DFT results

[r²SCAN+DMFT at 600 K with a fixed double counting, paramagnetic] CoLaSb2 in P4/nmm: gap in the paramagnetic DMFT spectral function = 0.0 eV, instantaneous on-site magnetic moment m_inst (DMFT) = 1.508 μB, DMFT persistent local moment = 0.68 μB